Calculated properties

crystal; space group; system; theory; remark; result
TiW3Co8; P-4m2, tetragonal; -; PBEsol; -; ΔHf -0.09 eV/atom
Pd3In; Pm-3m, cubic; -; HSE06; -; "density of states within about 0.2 eV of the Fermi energy 0.417 states/eV per atom; avg. Fermi velocity vF 6.499 10⁵ m/s"
cobalt phosphoselenide; P21/c, monoclinic; +2.4% isotropic strain within the (100) plane; PBEsol; doubtful: two programs disagree under PBEsol; strain energy Es 18.43 meV atom⁻¹
BaZnO2; P3121; +2% uniaxial strain along [0001]; HSE06; -; calculated band gap 3.88 eV
AuNiSn; P-62m, hexagonal; +1.6% isotropic strain within the (11-20) plane; r2SCAN; -; mean atomic volume 17.0 Å³/atom
AgHgCdSiS4; I-4, tetragonal; -; MACE-MPA-0 (machine-learned potential); doubtful: it relaxed to a cell whose proportions differ from the given one's by over 8%; "C44 1.66 GPa; VRH Poisson's ratio 0.441; longitudinal sound velocity vl (polycrystalline) 2.868 km/s; aggregate shear-wave velocity VS 0.931 km/s; Debye temperature ΘD from the average sound velocity 108.8 K"
MgMnMo2O8; P2; +0.5% biaxial strain in the (010) plane; PBEsol+DMFT; -; "maximum long-time d-shell magnetic moment in the paramagnetic phase 4.775 μB; max. d-shell μ_inst 4.800 μB"
iridium trioxide; R-3c, rhombohedral; -; PBEsol; -; density of states within about 0.4 eV of the Fermi energy 0.550 states/eV per atom